DFT results

When the (001) surface of Si3C (Cmcm) (5.0 Å film) is calculated with DFT (r2SCAN), the surface energy per unit area is 1.63 J/m2.
We ran MACE-MPA-0 (machine-learned potential) on CsCrTe2 (#12) and found that its atomic volume is 33.6 Å^3/atom.
When La12Y3In (P4/mmm) is calculated with hybrid DFT (HSE06), the D(E) averaged from about 0.4 eV below to about 0.4 eV above EF is 1.164 states/eV per atom.
We ran DFT (r2SCAN) on a substitutional Gd impurity at the Ba site in scheelite-type barium tungstate (#88) (1 in 4) and found that its total magnetization of the cell is 6 μB and its largest local spin magnetic moment μ_spin is 6.903 μB.
When a neutral vacant Mg site (site 1 of 2) in Mg2Cd4SeTe5 (#25) (24-atom cell, from the pure elements) is calculated with DFT (r2SCAN), the defect formation energy is 4.17 eV.
As measured, BaCu2S2 (Pnma) has a band gap of 2.3 eV (α). When orthorhombic BaCu2S2 is calculated with vdW-DF3-opt1, the theoretical direct gap Eg,dir is 0.890 eV.
We ran BEEF-vdW on BaPtZnIn (#160) and found that its D(E) averaged from about 0.4 eV below to about 0.4 eV above EF is 0.560 states/eV per atom.
When LiBrF4 (#82) is calculated with hybrid DFT (HSE06), the theoretical largest Eg near the Fermi energy is 5.403 eV and the theoretical highest occupied to lowest unoccupied eigenvalue gap is 5.403 eV.
When the Sr2AgAl(010) surface (#11) (4.7 Å film) is calculated with DFT-PBEsol, the surface energy per unit area is 0.65 J/m2.
We ran v2-sregTM on a film with its surfaces parallel to the (101) planes of CuInSn (about 11 Å thick ({111} on the underlying cubic axes), with Au for the outermost In) and found that its D(E) averaged from about 0.2 eV below to about 0.2 eV above EF is 0.472 states/eV per atom.
We ran AM05 on a neutral vacant La site in LaNiAl4Ge2 (#166) (32-atom cell) and found that its D(E) averaged from about 0.4 eV below to about 0.4 eV above EF is 0.345 states/eV per atom.
We ran hybrid DFT (HSE06) on a substitutional C impurity at the B site in hR24-tungsten triboride (1 in 24) and found that its D(E) averaged from about 0.4 eV below to about 0.4 eV above EF is 0.099 states/eV per atom.
When a neutral vacant Cu site in Ba2CuGeSi2 (#69) (24-atom cell) is calculated with DFT (r2SCAN), the mean outward relaxation of the nearest neighbours around the defect is 0.105 Å and the largest host-atom relaxation distance is 0.125 Å.
We ran DFT-PBEsol on Tm2Pd2In (#127) and found that its atomic volume is 21.2 Å^3/atom.
We ran MS-PBEl on the WPd4Au(110) surface (#47) (6.8 Å film) (remark: doubtful: it includes the strain energy of another functional's geometry) and found that its surface energy per unit area is 1.61 J/m2.
When Hf2AlN MAX phase (P63/mmc) is calculated with DFT (r2SCAN), the D(E) averaged from about 0.4 eV below to about 0.4 eV above EF is 0.327 states/eV per atom.